When Ru3Fe (Pmm2, No. 25) is calculated with revTPSS, the density of states within about 0.2 eV of the Fermi level is 0.943 states/eV per atom and the mean Fermi velocity is 4.199 10⁵ m/s.
When Al3Rh4Sc (R-3m, No. 166) is calculated with r²SCAN+SOC, the density of states within about 0.2 eV of the Fermi level is 0.246 states/eV per atom.
When Co2C (Pnnm, No. 58) is calculated with r²SCAN-L (remark: doubtful: the average over energy may be far from the value at the Fermi level itself, and can even change the other way), the density of states within about 0.2 eV of the Fermi level is 0.947 states/eV per atom.
When BiU2N2 (I4/mmm, No. 139) (+2.4% biaxial strain in the (001) plane, other dimensions held) is calculated with WC, the density of states within about 0.2 eV of the Fermi level is 1.784 states/eV per atom, the spin polarisation near the Fermi level is 95.32 % and the largest spin moment on one atom is 1.407 μB.
When SnBiPd (R3m, No. 160) is calculated with MS-PBEl, the density of states within about 0.2 eV of the Fermi level is 0.470 states/eV per atom.
When GaAu2CoSc4 (R-3m, No. 166) is calculated with GGA-PBEsol, the density of states within about 0.2 eV of the Fermi level is 0.660 states/eV per atom, the shear modulus (Hill average) is 37.50 GPa, the Young's modulus (Hill average) is 101.2 GPa, the elastic constant C11 is 166.2 GPa, the elastic constant C12 is 97.99 GPa and the elastic constant C13 is 71.08 GPa.
When RuCu3Ti2 (Cmmm, No. 65) is calculated with BLYP, the density of states within about 0.2 eV of the Fermi level is 0.906 states/eV per atom.
When SnRuLa3 (Pm-3m, No. 221) (at 4 GPa) is calculated with r²SCAN, the density of states within about 0.2 eV of the Fermi level is 0.494 states/eV per atom.
We ran AM05 on PdRhV2 (P4/mmm, No. 123) and found that its density of states within about 0.2 eV of the Fermi level is 0.996 states/eV per atom and its mean Fermi velocity is 3.617 10⁵ m/s.
We ran GGA-PBEsol on Ru (Pm-3n, No. 223) and found that its density of states within about 0.2 eV of the Fermi level is 1.333 states/eV per atom.
When Al4PtCo3 (Im-3m, No. 229) is calculated with WC, the density of states within about 0.2 eV of the Fermi level is 0.468 states/eV per atom, the spin polarisation near the Fermi level is 44.67 % and the largest spin moment on one atom is 0.430 μB.
When LaNiO3 (Imma) (-3% biaxial strain in the (001) plane) is calculated with r²SCAN, the density of states within about 0.2 eV of the Fermi level is 0.259 states/eV per atom, the energy relative to the unstrained cell is 21.33 meV/atom and the mean in-plane stress, positive in tension is -10.49 GPa.
When MoN (P63/mmc) is calculated with HSE12, the density of states within about 0.2 eV of the Fermi level is 0.246 states/eV per atom.
When Cs2IrF6 (Fm-3m) (+3% biaxial strain in the (111) plane, other dimensions held) is calculated with vdW-DF-C09, the density of states within about 0.2 eV of the Fermi level is 0.919 states/eV per atom, the spin polarisation near the Fermi level is -97.85 % and the largest spin moment on one atom is 0.671 μB.
We ran rSCAN on TiZrTe4 (P2/m, No. 10) (+2% uniaxial strain along [001]) and found that its density of states within about 0.2 eV of the Fermi level is 0.312 states/eV per atom.
We ran HISS on Co2BaSi (P63/mmc, No. 194) and found that its density of states within about 0.2 eV of the Fermi level is 0.246 states/eV per atom, its spin polarisation near the Fermi level is 11.29 % and its largest spin moment on one atom is 1.947 μB.
We ran HSE06 on PdAuPt4Co2 (P4mm, No. 99) and found that its density of states within about 0.2 eV of the Fermi level is 0.441 states/eV per atom, its spin polarisation near the Fermi level is -16.93 % and its largest spin moment on one atom is 2.416 μB.
We ran BEEF-vdW on Ni2ZrHfSi4 (P4mm, No. 99) and found that its density of states within about 0.2 eV of the Fermi level is 0.600 states/eV per atom.
When Pt2Si (P-62m) (+2.25% shear strain between [0001] and [1-100]) is calculated with GGA-PBEsol, the density of states within about 0.2 eV of the Fermi level is 0.203 states/eV per atom, the energy relative to the unstrained cell is 2.283 meV/atom and the shear stress is 2.261 GPa.
When Co6NbV (P-6m2, No. 187) is calculated with PBEsol+SOC, the density of states within about 0.2 eV of the Fermi level is 0.929 states/eV per atom.
When RuNb3Zr (R3m, No. 160) is calculated with revTPSS, the density of states within about 0.2 eV of the Fermi level is 0.918 states/eV per atom.
When Ru3Nb2Mn3 (Cmmm, No. 65) (on the lattice of Nb2V3Ru3) is calculated with GGA-PBEsol, the density of states within about 0.2 eV of the Fermi level is 0.557 states/eV per atom, the spin polarisation near the Fermi level is 50.31 % and the largest spin moment on one atom is 3.192 μB.
When Ir4Fe5 (I4/mmm, No. 139) is calculated with GGA-PBEsol (remark: not the ground state), the density of states within about 0.2 eV of the Fermi level is 1.346 states/eV per atom, the spin polarisation near the Fermi level is 5.34 %, the shear modulus (Hill average) is 154.1 GPa, the Young's modulus (Hill average) is 381.0 GPa, the elastic constant C11 is 481.2 GPa and the elastic constant C12 is 114.7 GPa.
When TaCa2O4 (I4/mmm, No. 139) is calculated with r²SCAN, the density of states within about 0.2 eV of the Fermi level is 0.340 states/eV per atom.
We ran WC on Ni3PtSi2 (P-6m2, No. 187) (at 1.5 GPa) and found that its density of states within about 0.2 eV of the Fermi level is 0.558 states/eV per atom.
We ran r²SCAN on ψ-In2Au3 (+1.6% biaxial strain in the (10-10) plane) and found that its density of states within about 0.2 eV of the Fermi level is 0.269 states/eV per atom, its energy relative to the unstrained cell is 0.043 meV/atom and its mean in-plane stress, positive in tension is 0.428 GPa.
We ran LDA on NbS2 (R-3m, No. 166) and found that its density of states within about 0.2 eV of the Fermi level is 0.636 states/eV per atom and its mean Fermi velocity is 4.182 10⁵ m/s.
When Co2PdRu2Mn (P4mm, No. 99) is calculated with HSEsol (remark: not the ground state), the density of states within about 0.2 eV of the Fermi level is 0.444 states/eV per atom, the spin polarisation near the Fermi level is -17.74 % and the largest spin moment on one atom is 3.893 μB.
We ran r²SCAN on Mo8NbTa (P4/m, No. 83) (+1% biaxial strain in the (100) plane, other dimensions held) and found that its density of states within about 0.2 eV of the Fermi level is 0.468 states/eV per atom, its energy relative to the unstrained cell is 5.286 meV/atom and its mean in-plane stress, positive in tension is 5.519 GPa.
We ran AM05 on InSe (I4/mmm, No. 139) and found that its density of states within about 0.2 eV of the Fermi level is 0.143 states/eV per atom.
When In3CuNiPdY3 (P-6, No. 174) is calculated with HSE06, the density of states within about 0.2 eV of the Fermi level is 0.535 states/eV per atom.
When CuZr (Cm) is calculated with r²SCAN, the density of states within about 0.2 eV of the Fermi level is 0.923 states/eV per atom.